Simulation summary

slab of Si(111) whose top-layer atoms are each capped with one H, etch step (*Si)GeH2Cl → *SiH + GeHCl(g) (GeHCl leaving), 1.15 nm² cell by r2SCAN+rVV10 (remark: its k-points omit Γ, so the gap may be too wide; the saddle covers only part of the step) => calculated band gap of the thin slab at the transition state, including surface states 1.43 eV
α-cristobalite SiO2(101) with 4.9 single silanols per nm², etch step (*O)3TiF + HF(g) → (*O)2TiF2···*OH (HF adding across the Ti-O back bond; Ti in place of the reacting Si atom), 1.63 nm² cell by r2SCAN+rVV10 => calculated band gap of the thin slab before the reaction step, including surface states 4.96 eV, calculated band gap of the thin slab at the transition state, including surface states 4.51 eV, calculated E_gap (thin slab, incl. surface states, products adsorbed) 4.53 eV
(0001) surface of β-Si3N4 terminated by NH2 (6.0 nm⁻²) and NH (6.0 nm⁻²), etch step (*N)2(*NH)SnF + H2O(g) → (*N)2SnF(OH)···*NH2 (H2O adding across the Sn-N back bond (to *NH); Sn in place of the reacting Si atom), 1.50 nm² cell by HSE06-D3(BJ)//r2SCAN+rVV10 => calculated band gap of the thin slab before the reaction step, including surface states 4.31 eV, highest occupied level of the slab relative to the vacuum level before reaction -5.14 eV, lowest unoccupied orbital energy of the initial slab on the absolute vacuum scale -0.82 eV, calculated band gap of the thin slab at the transition state, including surface states 4.34 eV, calculated E_gap (thin slab, incl. surface states, products adsorbed) 4.34 eV